Computed values

1. ScNi4P3 (Pnma): DFT-r2SCAN ΔE_f -0.85 eV/atom
2. KSc(SO4)2 (C2/m): AMSET (on r²SCAN's bands) electron mobility in the photodiode 1.4 cm² V⁻¹ s⁻¹, photodiode hole mobility μ_h 1.2 cm² V⁻¹ s⁻¹
3. La2Co2AlC (Immm): DFT-r2SCAN maximum local moment m_max 0.72 μ_B, μ_0M_s 0.00 T, spin polarization ratio at the Fermi energy (absolute value) 0.00 %, energy gain of the FM state over the most stable alternative spin configuration -13 meV per magnetic atom
4. MgZnPtO4 (Imma, orthorhombic): DD-r²SCANH with spin-orbit coupling calculated bandgap 3.34 eV
5. ZnInGaTe4 (I-4, tetragonal): strained cells' levels (r²SCAN, without spin-orbit coupling) deformation potential constant for holes 2.1 eV
6. Na4IrO5(101) surface (I4, tetragonal): DFT-r2SCAN (remark: may be polar) surface energy σ 0.67 J/m^2
7. Nb2Co21B6 (Fm-3m, cubic): revTPSS maximum local moment m_max 1.68 μ_B, μ_0M_s 0.82 T, spin polarization ratio at the Fermi energy (absolute value) 39 %, energy gain of the FM state over the most stable alternative spin configuration 15 meV per magnetic atom
8. ZnIn2SnP4 (I-4, tetragonal): DFT-HSE06 calculated bandgap 1.51 eV